With RPBE, we obtain for Pt2Si (I4/mmm) (slab: large) (remark: +1.41 eV on another face) an energy of adsorption of O minus that of OH using the Hammer–Hansen–Nørskov revised PBE (RPBE) functional of 0.92 eV.